Simulation summary

crystal; space group; theory; remark; result
thiospinel CuIr2S4; Fd-3m; r²SCAN; -; bulk modulus 125 GPa
ZrWAl₆; C2/m; r²SCAN; -; energy of formation -0.3 eV per atom
BaSbBr; P2₁/m; r²SCAN+rVV10; -; volume 34 Å³ per atom
ZrPd₇As₂; I4/mmm; r²SCAN; -; "density 9.92 g/cm³; energy above competing phases 12 meV/atom; cohesive energy 4.58 eV/atom; states at Fermi level 0.45 per eV per atom"
A15 Nb3Pb; Pm-3n; r²SCAN; -; "density 10.53 g/cm³; energy above competing phases 34 meV/atom; cohesive energy 5.50 eV/atom; states at Fermi level 1.49 per eV per atom"
TlPbCuAs₂S₅ (010); P-1; r²SCAN; -; surface energy 0.2 J/m²
In₁₅AlTe₈Se₁₆; Cm; HSEsol; -; computed band gap 2.2 eV
CsSrP; P4/nmm; r²SCAN; -; "shear modulus 9 GPa; Young's modulus 24 GPa"
PbAuO₂; P-1; r²SCAN; -; "distance from the electrons' edge to the other spin's 0.00 eV; electrons' distance to the next band at their edge 2.76 eV; holes' least distance to the next band, among the states near their edge 0.86 eV; hole mass in the lightest direction 0.35 mₑ; hole mass in the heaviest direction 2.49 mₑ; distance from the holes' edge to the other spin's 0.00 eV"
Sc₂In₄O₉; P-3c1; derived from a search for surface states (r²SCAN); may differ on a face or cut of like energy; share of the crystal's semilocal gap that the face keeps 89 %
BaMo₆O₁₀; Pnma; r²SCAN+U; the magnetic order is undecided; net moment 0.1 μB per atom
Mg₃Zr₃N (211); Fd-3m; r²SCAN+rVV10; -; surface energy 1.5 J/m²